Calculated properties

r2SCAN gives an interstitial hydrogen atom in NbSi₂ (No. 180) (ground-state configuration, H adjacent to 2 Si and 2 Nb) a closest H-Si contact of 1.87 angstrom, a closest H-Nb contact of 1.91 angstrom and a distance between the H atom and the closest Si site of the perfect lattice of 1.73 angstrom.